monoclinic C11H11FN2O [P2_1, #4]; DFT-r2SCAN; non-SOC r2SCAN band gap: 4.15 eV
monoclinic K2W3O9(TeO3) [P2_1/c, #14]; DFT-r2SCAN; non-SOC r2SCAN band gap: 2.93 eV
orthorhombic C4H3KO4 [Pbcm, #57]; DFT-r2SCAN; non-SOC r2SCAN band gap: 3.39 eV
triclinic C14H30N8O4Pt [P-1, #2]; DFT-r2SCAN; non-SOC r2SCAN band gap: 2.66 eV
Cs2Pb2BrCl5 [Amm2]; DFT-r2SCAN; non-SOC r2SCAN band gap: 2.55 eV
Sr5(BO3)3F [Pnma]; DFT-r2SCAN; non-SOC r2SCAN band gap: 4.88 eV
monoclinic C11H11ClN2O [P2_1, #4]; DFT-r2SCAN; non-SOC r2SCAN band gap: 2.86 eV
CsH2BrF8 [C2/m]; DFT-r2SCAN; non-SOC r2SCAN band gap: 4.02 eV